Calculated properties

* In2SeTe (GaSe structure) bilayer, layers ordered Te-In-In-Se then Se-In-In-Te going up, under AbbA BccB → AbbA CaaC sliding, sites lettered from the bottom, anions in capitals: rev-vdW-DF2 (remark: the same calculation in r2SCAN+rVV10 missed its lab check; sensitive to the choice of valence shells) shear domain wall width (Frenkel-Kontorova model) 3.03 nm
* thermal ALD of CuAl2 on Al/Cu-terminated θ-CuAl2(101) from [CuI]3, then Al(CH3CH(CH2)CH3)3, doses: 10 Pa for 2 s then 100 Pa for 10 s, with 5 s purges: a mean-field microkinetic model on rev-vdW-DF2 (worse than guessing on published processes) (remark: this model missed its lab check; growth may be false or begin too cold, as the functionals may put it too far downhill; growth from the precursor alone may be false; saturation is unsure, as dense layers rebuild the surface; unlimited, CVD-like growth from an endless supply of gas; the co-reactant alone keeps depositing its own metal) net Al atom uptake per ALD cycle at 200 °C 5500 atoms/nm², net Cu atom uptake per ALD cycle at 200 °C 1900 atoms/nm²
* bare anatase TiO2(101), surface Ti atom (bonded to 5 O, and to F of the adsorbate; 0.8 Å below the adsorbate-free surface's top heavy atom) beside intact adsorbed hexafluoroacetylacetone (enol), coverage 0.86 per nm²: HSE06 ΔSCF on r2SCAN+rVV10 geometries (remark: its lab check passed, but had no case like this; its calibration, in a metal, may not carry over; at best metastable, as a reacted form is lower; less sure, as electrons probably drifted into a level that the hole pulls down; less sure for a transition metal in a compound) binding energy Eb of the titanium 2p3/2 level with respect to the vacuum level of the surface without adsorbates (calibrated to one measured line) 463.47 eV
* sapphire (alumina), As_O center, net spin 0 μB at charge +3 and 1 μB at charge +2, in a metastable form at charge +3: HISS (remark: it has rearranged away from the named sites; one charge is never the lowest (negative U); such values missed their lab check) emission bandwidth at 0 K for electron capture by a center of charge +3 0.78 eV, free-to-bound emission linewidth at 0 K (hole capture in charge state +2) 0.65 eV